Calculated properties

We ran r²SCAN ΔSCF on an O atom (neighbours Ga at 1.82 Å (which has 4 O), In at 2.05 Å (5 O), In at 2.25 Å (4 O); 3.21 Å from the defect) at an O vacancy holding one H (charge -1; as H on metal; the missing O was bonded to 2 In and 1 Ga; nearest metals In at 1.9 Å, Ga at 1.9 Å, In at 2.1 Å, Zn at 3.9 Å and Zn at 3.9 Å) in InGaZnO4 in a low-density amorphous state at 5.53 g/cm³ (remark: not checked against measurements; a learned potential made the glass; metals trap two of the electrons, and in HSE06 such forms are almost never as stable as charge +1; without the cell's charged background, about 0.2 eV higher per unit of positive charge) and found that its O 1s core-level binding energy shift relative to the O average in the defect-free film is -0.69 eV.

When an O atom (in C5H14InO; bonded to H, C and In; accepting an H bond from O, donating an H bond to O) of reacted InMe2(OiPr) (turned into C5H14InO (with H from the slab, on O)) on (101)-oriented α-cristobalite SiO2 with a single-silanol surface concentration of 4.9 × 10¹⁴ cm⁻² (coverage 0.61 per nm²) is calculated with HSE06 ΔSCF on r²SCAN+rVV10 geometries (remark: not checked against measurements; other products may be lower), the core-level O 1s binding-energy shift (relative to O bonded to C and In in gaseous InMe2(OiPr)) is 3.22 eV.